a-InGaZnO (In:Ga:Zn = 4:2:3), O atom (neighbours Zn at 1.87 Å (which has 3 O), In at 2.08 Å (4 O), In at 2.17 Å (6 O); 2.66 Å from the defect) at an O vacancy (charge +1; the missing O was bonded to 2 In and 2 Zn; nearest metals In at 1.9 Å, Zn at 2.2 Å, In at 2.3 Å, Zn at 2.6 Å and In at 3.4 Å) by DFT (r2SCAN) (remark: a learned potential made the glass; this form is never the stable one in HSE06) => s-projected atomic spin population (PAW sphere) 0.005 electrons, n_p↑ − n_p↓ within the atomic PAW sphere 0.058 electrons
pristine (010) facet of Pnma NiSi (smallest lattice constant b), O atom (in C5CrO5; bonded to C, and to Si of the surface) of reacted Cr(CO)6 (split into C5CrO5 (on Ni and Si) and CO (on Ni)), surface coverage 0.89 nm⁻² by RPBE ΔSCF on r2SCAN+rVV10 geometries (remark: not checked against measurements; the thin slab distorts; the surface is metastable, as it has a lower form; other products may be lower) => BE(O 1s) + Φ(adsorbate-free surface) − BE(O 1s, O bonded to C in Cr(CO)6 gas) -1.99 eV